{"formula": "C2H12Ga2N2", "sg": "P21/c", "xc": "HSE06+D3(BJ)", "calculated direct gap E_g,dir [eV]": 6.078}
{"formula": "CdZnPbSe4", "sg": "I-4", "xc": "PBE0", "calculated direct gap E_g,dir [eV]": 1.694}
{"formula": "GaAlPAs", "sg": "Pmm2", "case": "at 6 GPa", "xc": "PBEsol+SOC", "calculated direct gap E_g,dir [eV]": 1.216}
{"formula": "KNaTa2O6", "sg": "Amm2", "case": "at 5 gigapascals", "xc": "HSE06@PBE", "calculated direct gap E_g,dir [eV]": 4.262}